First-principles data

[r2SCAN+rVV10] NaBiTe2 (Fd-3m): static k value = 45.5